Computed values

r2SCAN gives Al_{Nb} in NbC (Fm-3m) (remark: not checked against measurements) a solution energy of Al relative to bulk Al and bulk Nb of 1.84 eV.

RPBE on r2SCAN geometries gives Zn_{N} in ZrN (Fm-3m) (remark: not checked against measurements) a Zn impurity formation energy, referenced to bulk Zn and N2 of 5.93 eV.

DD-PBE0 on r2SCAN geometries gives interstitial Sn in amorphous Si3N4 (charge state +4, E_F at midgap, averaged over the lowest-energy site of each cell) (remark: not checked against measurements; a learned potential made the glass; charge or spin leaves the guest in some cells; an electronic state is unsure; the guest binds to a flaw of the glass in some cells; this method may prefer other sites) a solution energy referenced to the isolated Sn atom of 3.25 eV.

PBEsol on rescaled r2SCAN geometries predicts that F_{i} in RhAl (Pm-3m) (most stable position, F coordination: 2 Al, F source: F2(g)) (remark: not checked against measurements) has a solution energy without ZPE correction of 1.07 eV and a zero-point-corrected dissolution energy (zero-point term from r²SCAN) of 1.10 eV.